Task: estimate the r2SCAN on r2SCAN+rVV10 geometries result for a C atom (in C2H6Si; bonded to 3 H and Si; one of 2 alike) of the adsorbed product of the step SiMe3* → SiMe2* + Me* (earlier: SiMe3(NMe2) dissociates at its bond to NMe2) on bare Pt(111) slab (adsorbed at a surface density of 0.94 × 10¹⁴ per cm²) (remark: the program warned about the relaxation's electronic state; the product may have lower forms).
Answer: Bader charge on C in the ground state -0.72 e, C Bader charge (core-hole state, incl. hole charge) -1.37 e and Bader electrons gained by the adsorbate upon core-hole creation (overestimates the charge transfer) 0.64

Q: What does r2SCAN ΔSCF on r2SCAN+rVV10 geometries give for an O atom (bonded to C and Si, and to Hf of the surface; one of 2 alike) of intact adsorbed Si(OEt)4 on fluorinated monoclinic HfO<sub>2</sub>(-111) surface (18.3 F/nm²) (adsorbed at a surface density of 0.76 × 10¹⁴ per cm²) (remark: its lab check passed, but had no case like this; the surface is metastable, as it has a lower form; a bond of the surface opens)?
A: The O 1s BE (vs. E<sub>vac</sub> of the adsorbate-free surface, one-point calibration to experiment) is 539.97 eV, the O 1s BE shift from the substrate signal is 2.14 eV, the initial-state contribution to the O 1s core-level shift relative to the substrate peak is 0.98 eV and the final-state contribution to the O 1s core-level shift relative to the substrate peak is 1.16 eV.

Task: estimate the HSE06 result for an indium-on-zirconium substitution (In<sub>Zr</sub>) in monoclinic zirconium(IV) oxide (charge +1, spin 1, about C1 symmetry, nucleus: In with 6 O at 2.08 to 2.34 Å, part of the defect, 2.21 Å from the atom with the most spin) (remark: a lower, rearranged state exists; the isotropic part lacks core polarization).
Answer: principal ¹¹⁵In hyperfine coupling constant of smallest magnitude -99.2 MHz, principal ¹¹⁵In hyperfine coupling constant of intermediate magnitude -103 MHz and largest-magnitude principal value of the ¹¹⁵In hyperfine tensor -105 MHz

Task: estimate the r2SCAN on r2SCAN+rVV10 geometries result for a free-standing (001) film of 6 cation layers cut from monoclinic (P21/c) ZrO2 (2×1 cell, bare, doped with 1 Al for Zr and 1 F for O per 54 Å² cell, dopants in the outermost cation layer) (remark: not checked against measurements).
Answer: energy of solution per Al ion, corundum and HF taken up, monoclinic ZrO<sub>2</sub> and H<sub>2</sub>O given off -1.459 eV per Al and doping-induced change in the vacuum level difference (dopant-side surface minus opposite surface) 0.35 eV